Simulation summary

Compound	System	Theory	Remark	Electric quadrupole coupling constant C_Q of the ²H nucleus [MHz]	Quadrupole asymmetry parameter η
low-density non-crystalline InGaZnO4 (mass density 5.24 g/cm³)	H atom (neighbours Ga at 1.63 Å (which has 3 O), Zn at 1.84 Å (4 O); nearest O at 2.48 and 2.50 Å) at an O vacancy holding one H (charge -1; as H on metal; the missing O was bonded to 1 In, 1 Ga and 1 Zn; nearest metals In at 1.5 Å, Ga at 1.7 Å, Zn at 1.9 Å, Zn at 3.4 Å and Zn at 3.4 Å)	r2SCAN	such values missed their lab check, which had only other elements; a learned potential made the glass; metals trap two of the electrons, and in HSE06 such forms are almost never as stable as charge +1	0.047	0.52
amorphous In-Ga oxide (In:Ga = 3:1)	H atom (of a hydroxyl; nearest O at 0.968 and 2.55 Å; its O has In at 2.14 Å (which has 6 O), In at 2.31 Å (6 O)) at interstitial H (charge -1; as a hydroxyl; nearest metals In at 2.6 Å, Ga at 2.8 Å, Ga at 2.8 Å, In at 2.9 Å and Ga at 3.0 Å)	r2SCAN	such values missed their lab check, which had only other elements; a learned potential made the glass; it may ionize in a larger cell; metals trap two of the electrons, and in HSE06 such forms are almost never as stable as charge +1	0.298	0.01
a-InGaZnO (In:Ga:Zn = 5:1:3)	H atom (neighbours In at 1.79 Å (which has 5 O), In at 2.38 Å (5 O); nearest O at 2.79 and 2.96 Å) at an O vacancy holding two H (charge 0; as two H on metals; the missing O was bonded to 3 In and 1 Zn; nearest metals In at 2.0 Å, In at 2.5 Å, Zn at 2.5 Å, In at 2.7 Å and In at 2.8 Å)	LAK on r²SCAN geometries	such values missed their lab check, which had only other elements; a learned potential made the glass; includes a lasting rearrangement of the glass	0.057	0.12
a-InGaZnO (In:Ga:Zn = 2:2:1)	H atom (of a hydroxyl; nearest O at 0.993 and 1.78 Å; its O has In at 2.24 Å (which has 5 O), In at 2.25 Å (6 O), In at 2.37 Å (6 O)) at interstitial H (charge -1; as a hydroxyl; nearest metals In at 2.6 Å, In at 2.8 Å, In at 2.9 Å, Ga at 3.0 Å and In at 3.1 Å)	LAK on r²SCAN geometries	such values missed their lab check, which had only other elements; a learned potential made the glass; the structure isn't a minimum in HSE06; metals trap two of the electrons, and in HSE06 such forms are almost never as stable as charge +1; includes a lasting rearrangement of the glass	0.212	0.07